{"compound": "hydroxylated wurtzite ZnO(0001), with 5.6 bridging OH per nm²", "system": "surface Zn atom (bonded to 3 O, and to O of the adsorbate; 1.2 Å below the adsorbate-free surface's top heavy atom) beside the adsorbed product of the step O-InMe(dmp)* + H2O → O-In(OH)(dmp)* + CH4 (earlier: InMe2(dmp) binds at O-H and loses Me as CH4; dmp = 3-dimethylaminopropyl), coverage 0.92 per nm²", "method": "r²SCAN ΔSCF on r²SCAN+rVV10 geometries", "remark": "its lab check passed, but had no case like this; the slab has an unscreened polarization field; the product may have lower forms", "final-state (screening) part of the Zn 2p3/2 shift (relative to the substrate's own line) [eV]": 0.26}